r2SCAN+U predicts that Cr2RbF6 (Pnma) has a formation energy of -2.99 eV/atom.
hybrid DFT (HSE06) predicts that BaGe7P12 (R-3) has a calculated least direct gap of 1.74 eV.
r2SCAN+D4 predicts that LiAsSeS (Cc) has a calculated band gap of 0.83 eV.
r2SCAN+rVV10 gives Rb2BaMgBr6 (Fm-3m) a density of 3.60 g/cm³, an energy above competing phases of 97 meV/atom and a cohesive energy of 3.45 eV/atom.